Calculated properties

AM05 gives LaGaSe2 in P21 a formation energy of -1.35 eV per atom.
r2SCAN meta-GGA gives WFe₂Ni in P4/mmm, no. 123 (pressurized to 2.5 GPa) a change in volume of -1.059 %.
DFT-LDA gives SrCa₂SnO in P4/mmm, no. 123 a lowest optical phonon at the zone centre (negative if imaginary) of 94.87 cm⁻¹.
DFT (PBEsol) predicts that Mg₂AgZn₂Hg in C2/m, no. 12 (remark: doubtful: the cell and its end members may not have kept one structure) has an energy of mixing from Mg2AgZn3 and Mg2AgHg3 in the R-3m structure of -6.781 meV/atom.